DFT results

[rev-vdW-DF2] a 6-atom Nb cluster on hydroxylated monoclinic HfO2(-111), with 2.3 terminal OH and 2.3 bridging OH per nm², lowest form found, unreacted with the surface (remark: the same calculation in r2SCAN+rVV10 missed its lab check; rests on an intact structure that is metastable against reacting with the surface; the program warned about an electronic state): energy released per atom on forming the adsorbed cluster from free gas-phase atoms (positive if exothermic) = 5.29 eV
[r2SCAN meta-GGA] ZrC (Fm-3m, no. 225), migration of the W interstitial: net Bader charge of the W atom in the transition state = 0.90 e, magnetic moment of W at the transition state = 0 μB, relaxation volume at the saddle point = 27.9 Å3, shortest W-C interatomic distance at the saddle point = 1.97 Å, shortest W-Zr interatomic distance at the saddle point = 2.30 Å
[DD-PBE0 on HSE06 geometries] 4H-SiC, B atom occupying a C lattice site adjacent to a Mg atom occupying a Si lattice site, polytype: 4H, defect charge: 0, total spin: 1/2, Si site: hexagonal, C site: quasi-cubic, approx. defect point group: C1 (remark: this charge is never the stable one): integrated spin density summed over all B sites = 0.02 electrons, integrated spin density summed over all C sites = 0.90 electrons, integrated spin density summed over all Mg sites = 0.04 electrons, integrated spin density summed over all Si sites = 0.05 electrons
[r2SCAN meta-GGA] CoSi2 (Fm-3m, no. 225), (111) cleavage with F replacing Si atoms at the fracture plane, fluorite-type structure, 2.05 F per nm² (1 per 4 primitive surface cells), charge-neutral cell, cleaved between atomic planes 1.53 Å apart, Si-terminated on both sides, F on the relaxed surface after cleavage: QTAIM atomic charge q(F) = -0.73 e, shortest fluorine-cobalt distance = 2.076 Å, vertical position of F with respect to the outermost host atom (positive outward) = 0.36 Å
[r2SCAN-D4//ωB97X-D3(BJ)] metathesis reaction RuHF4 + SiH4 → RuH2F3 + SiH3F in the gas phase (remark: not checked against measurements; spin-contaminated): ΔH‡(298 K) relative to separated reactants on the doublet surface = 100.3 kJ/mol
[LAK on r2SCAN geometries] non-crystalline In-Zn oxide of metal composition In:Zn = 1:5, Zn atom (bonded to 4 O; 3.98 Å from the defect) at interstitial H (charge +1; as a hydroxyl; nearest metals Zn at 2.4 Å, Zn at 2.4 Å, Zn at 2.6 Å, Zn at 2.6 Å and In at 2.7 Å) (remark: such values missed their lab check; a learned potential made the glass): C_Q (e²qQ/h) of ⁶⁷Zn = 13.6 MHz
[DFT (PBEsol)] Mg substituting for Al at the Σ5 (310)[001] symmetric tilt grain boundary in L12 Al3Sc, one solute atom per 1.06 nm² (remark: not checked against measurements): Rice-Wang change in cleavage work per impurity atom (negative when embrittling), impurity left in place on cleavage = 0.05 eV
[transition-state theory with Eckart tunneling on ωB97M-V//ωB97X-D3(BJ)] the gas-phase ligand exchange SiF4 + GeH4 → SiHF3 + GeH3F (remark: not checked against measurements): log₁₀ of the second-order rate constant (cm³ molecule⁻¹ s⁻¹) in the infinite-pressure limit at 100 °C = -39.2, log₁₀ of the second-order rate constant (cm³ molecule⁻¹ s⁻¹) in the infinite-pressure limit at 200 °C = -33.5, log₁₀ of the second-order rate constant (cm³ molecule⁻¹ s⁻¹) in the infinite-pressure limit at 300 °C = -29.7, log₁₀ of the second-order rate constant (cm³ molecule⁻¹ s⁻¹) in the infinite-pressure limit at 400 °C = -27.1